a Sc$_{4}$GeN$_{3}$(10-12) slab [P6$_{3}$/mmc] was studied in r2SCAN meta-GGA, where its work function equals 3.1 eV.
EuDyCuS$_{3}$ [Pnma] was studied in HSE06 hybrid DFT (remark: 4f levels left out), where its theoretical least direct gap equals 1.43 eV.
BeZnSi2P4 [I-42m] (temperature: 600, bands: hse06, carriers: electrons, doping: 19) was studied in AMSET without the carriers' screening of phonons (r2SCAN's bands fitted to HSE06's, with spin-orbit coupling), where its mobility of electrons at 600 K by AMSET equals 126 cm²/(V s), its mobility of electrons at 600 K by AMSET along the second-best axis equals 166 cm²/(V s), its share of polar phonons in the pure crystal's scattering of electrons at 600 K equals 83 %, its rate at which polar phonons scatter electrons in the pure crystal at 600 K equals 26.7 per ps, its mobility with 10¹⁹ electrons per cm³ at 600 K by AMSET equals 68 cm²/(V s) and its conductivity with 10¹⁹ electrons per cm³ at 600 K by AMSET equals 109 S/cm.
Mg3ZnS4 [Pmn21] (wavelength: 355, thickness: 2000, diameter: 50, bias: 3, gap: HSE06, bands: semilocal) was studied in AMSET (on r2SCAN's bands), where its mobility of electrons in the photodiode equals 154.6 cm²/(V s) and its mobility of holes in the photodiode equals 10.0 cm²/(V s).
Within r2SCAN, from the Fermi surface, D024 ZrPt$_{3}$ is found to have a mean plasma frequency of 2.20 eV.
Within Boltzmann transport at a constant relaxation time (r2SCAN's bands fitted to HSE06's, with spin-orbit coupling), BiSc$_{3}$S$_{6}$ [P2$_{1}$/m] (temperature: 900, bands: hse06, doping: 19) is found to have a Seebeck coefficient with 10¹⁹ holes per cm³ at 900 K from the bands alone of 472 μV/K, a conductivity mass with 10¹⁹ holes per cm³ at 900 K of 1.44 mₑ, a complexity factor with 10¹⁹ holes per cm³ at 900 K of 0.9, a peak power factor with holes at 900 K for 10 fs of 19.3 μW/(cm K²), a peak power factor with holes at 900 K for 10 fs along the best axis of 49.2 μW/(cm K²) and a ratio of the best axis's peak power factor with holes at 900 K to the worst axis's at that doping of 11.9.
Ti$_{3}$SnO$_{8}$ [P2] was studied in r2SCAN+rVV10, where its density equals 5.11 g/cm³, its energy above competing phases equals 16 meV/atom and its cohesive energy equals 6.42 eV/atom.
Within r2SCAN meta-GGA, La$_{5}$Si$_{3}$O [I4/mcm] is found to have a density of 5.62 g/cm³, an energy above competing phases of 18 meV/atom, a cohesive energy of 5.32 eV/atom and a states at Fermi level of 0.68 per eV per atom.